Calculated properties

Formula, Symmetry, System, Functional, Remark, Result, observed
palladium diarsenide (PdAs₂), "C2/c, no. 15", -, PBE, -, bulk modulus 74 GPa, -
Co₂PdPtNi₄, "P2/m, no. 10", superlattice with 1/1 periodicity, PW91, -, magnetic moment 0.84 μB/atom, -
Cd₂ZnSeSTe, "Pmm2, no. 25", superlattice with 1/1 periodicity, PBEsol, -, electron effective mass 0.06 m_e, -
ZnCdC2O6, R32, 2 + 2 superlattice, PBEsol, -, calculated band gap 3.15 eV, -
La₆LuSc, "Pmm2, no. 25", superlattice with 3/3 periodicity, MACE-MPA-0 (machine-learned potential), -, formation energy 0.05 eV/atom, -
SnPbCSi, Pmm2, 1 + 1 superlattice, PET-OMAD-S (machine-learned potential), -, volume 22.3 Å³/atom, -
ordered GaTe₀.₅Se₀.₅, -, "two-dimensional (2D) nanosheet, parallel-stacked bilayer with Se in the hollow position", HSE06@PBE, doubtful, electron affinity 3.59 eV, -
Ag₄TiSe₄, "I4̄2m, no. 121", -, PBEsol, -, volume 23.8 Å³/atom, -
TaWN, P3m1, 3 + 3 superlattice, PBEsol, -, density of states within about 0.4 eV of the Fermi level 0.497 states/eV per atom, -
LaAg₂, "P6/mmm, no. 191", -, PET-OMat-S (machine-learned potential), -, formation energy -0.31 eV/atom, -
ordered ScAl₀.₅Ga₀.₅O₃, "R3, no. 146", -, PBE, -, formation energy -2.93 eV/atom, -
ScInB₂O₆, "R3̄, no. 148", superlattice with 1/1 periodicity, LDA, -, electron effective mass 0.72 m_e, -
LiAlPBr, "P6₃mc, no. 186", -, PBEsol, -, density of states within about 0.4 eV of the Fermi level 0.351 states/eV per atom, -
SnSSe, -, sheet, rev-vdW-DF2, doubtful, ionization potential 6.57 eV, -
Hf₃Zr₃AlSn, "R3̄, no. 148", superlattice with 2/2 periodicity, PET-OMat-S (machine-learned potential), -, shear modulus (Hill average) 44.49 GPa; Young's modulus (Hill average) 116.0 GPa; Poisson's ratio (Hill average) 0.303; longitudinal speed of sound in a polycrystal 4.135 km/s; transverse speed of sound in a polycrystal 2.197 km/s; elastic Debye temperature 262.9 K, -
SnZnSe₂, -, "two-dimensional (2D) nanosheet, bilayer, 0° twist, Se atop Se", PBE+D3(BJ), doubtful, electron affinity 5.57 eV, -
rhombohedral bismuth, "R3̄m, no. 166", -, PBEsol, "doubtful: the k-mesh, or the interpolation on it, may be too coarse", density of states within about 0.4 eV of the Fermi level 0.205 states/eV per atom, -
CoNiCu₂Al₄, "P4/mmm, no. 123", superlattice with 2/2 periodicity, PET-OMat-S (machine-learned potential), -, volume 12.5 Å³/atom, -
ordered Mg₀.₂₅Zn₀.₂₅Cd₀.₅O, "P4̄m2, no. 115", superlattice with 1/1 periodicity, PBEsol, -, density 5.646 g/cm³; mean distance to the nearest neighbour 2.037 Å; lattice constant a 3.376 Å; lattice constant c 9.770 Å; mean distance from Zn to its 4 nearest neighbours 1.986 Å; mean distance from Mg to its 4 nearest neighbours 1.986 Å, -
CuPt-ordered GaP₀.₅As₀.₅, "R3m, no. 160", -, PET-OMat-S (machine-learned potential), -, formation energy -0.37 eV/atom, -
Sc₂InN₃, "Immm, no. 71", -, LDA, -, calculated band gap 1.03 eV, -
ordered Ta₀.₅Nb₀.₅Se₀.₅S₀.₅Te, "P3m1, no. 156", superlattice with 2/2 periodicity, r2SCAN+D3(BJ), -, volume 24.0 Å³/atom, -
A-type lutetia, "P3̄m1, no. 164", -, PBE, -, electron effective mass 0.39 m_e, -
fcc copper, -, -, PBE, -, "density of states within about 0.4 eV of the Fermi level 0.303 states/eV per atom; Drude plasma energy (mean over directions) 8.930 eV; resistivity times mean free path, ρλ (mean over directions) 6.776 10⁻¹⁶ Ω m²", plasma energy 9.04 eV (unscreened Drude value)